First-principles data

La6CoRhC8 (P-1) / WC (remark: doubtful: it includes the strain energy of another functional's geometry) / alloy formation enthalpy from the C2/m parent compounds La3CoC4 and La3RhC4: 3.422 meV/atom